First-principles data

Task: estimate the r2SCAN + a Boltzmann size-effect model result for Ta3B4 [Immm] (monocrystalline with (110) top facet, current flow in the plane of that facet and normal to [1-10], zero surface specularity) (remark: not checked against measurements; its bulk resistivity comes from a calculation that missed its lab check).
Answer: square-wire resistivity at 295 K (5 nm wide) 35.3 μΩ cm, square-wire resistivity at 295 K (10 nm wide) 23.1 μΩ cm and square-wire resistivity at 295 K (20 nm wide) 17.0 μΩ cm